Calculated properties

COH(ads) → CO(ads) + H(ads) on the Rh(111) surface by optB88-vdW//rev-vdW-DF2 (remark: the same calculation in rev-vdW-DF2 missed its lab check) => activation barrier from the adsorbed reactant 1.02 eV
Si_2O≡Si dangling bond near the Si(001)/HfO2 interface, 0.6 Å into the Si from interface 2, the lower (001) face of Si against HfO2, total charge +1, reaction: Si-H + H in a bond of the channel → bare Si + H2 by DFT-HSE06 (remark: one path at one site in one model; this method missed its lab check) => forward barrier 1.08 eV, reverse barrier 0.74 eV, reaction energy (final less initial state) 0.34 eV